Calculated properties

crystal & symmetry & functional & remark & result \\
\hline
Y-Pt-Zn compound Y$_{4}$Pt$_{3}$Zn & Imm2 & r²SCAN & - & colour CIELAB (L*) 75; colour CIELAB (a*) 9; colour CIELAB (b*) 4; colour CIELAB (C*) 10 \\
ordered Ti$_{3}$Ga$_{0.75}$Al$_{0.25}$ & P4/mmm & r²SCAN & With all its spins parallel, the crystal lies 6.6 meV per spin above this order in r2SCAN, which is far less than in the model. So its spins don't follow the model, and none of these values can be relied on & Curie Weiss temperature -138 K \\
rubidium copper cadmium fluoride (Rb$_{4}$CuCd$_{3}$F$_{12}$) & I4/mmm & r2SCAN+U & - & energy of formation -2.63 eV/atom \\
CsMgBr3 & P63/mmc & r2SCAN+rVV10 & - & electrons per atom (filled shells, Cs 5p) 6.0; band centre from the valence band top (filled shells, Cs 5p) -6.62 eV; electrons per atom (filled shells, Br 4p) 5.7; band centre from the valence band top (filled shells, Br 4p) -1.35 eV \\
magnesium manganese rhodium arsenide (Mg$_{2}$MnRhAs$_{2}$) & Ibam & r²SCAN & - & electrons per atom (filled shells, As 4p) 4.4; band centre from the Fermi level (filled shells, As 4p) -4.06 eV \\
caesium tetraphenylborate (C$_{24}$H$_{20}$BCs) & I$\bar{4}$2m & r2SCAN+rVV10 & - & theoretical band gap 4.01 eV \\
potassium uranium tin oxide (K$_{2}$USnO$_{6}$) & Fm$\bar{3}$m & r2SCAN shifted to the HSE06 gap + spin-orbit coupling & - & refractive index at long wavelengths 1.98; electronic permittivity 3.92; refractive index at 589 nm 2.03; Abbe number 24; onset of direct absorption at 1 per μm 3.56 eV; theoretical onset above band gap 0.12 eV \\
sodium zinc hydride (Na$_{2}$ZnH$_{4}$) & Pnma & r²SCAN & - & electrons per atom (filled shells, Zn 3d) 10; band centre from the valence band top (filled shells, Zn 3d) -5.32 eV; electrons per atom (filled shells, H 1s) 1.6; band centre from the valence band top (filled shells, H 1s) -1.88 eV \\
Ni2Mn3Ti(PO4)6 & P1 & r2SCAN+U & - & mean electron mass 1.30 m_e \\
gallium titanium oxide (Ga$_{2}$TiO$_{5}$) & Cmcm & r²SCAN & - & mean Bader charge (Ga) 2.03 e; mean Bader charge (Ti) 2.35 e; mean Bader charge (O) -1.28 e \\
CH$_{3}$KN$_{2}$O & Pbca & r2SCAN + spin-orbit coupling & - & valence spin splitting 0.00 meV; valence spin splitting coefficient α 0.00 eV Å; conduction spin splitting 0.00 meV; conduction spin splitting coefficient α 0.00 eV Å \\
Mn$_{2}$CrTi$_{3}$P$_{6}$O$_{24}$ & R3 & r2SCAN+U & - & electrons per atom (filled shells, P 3p) 1.0; band centre from the valence band top (filled shells, P 3p) -7.69 eV; electrons per atom (filled shells, O 2p) 5.0; band centre from the valence band top (filled shells, O 2p) -5.46 eV \\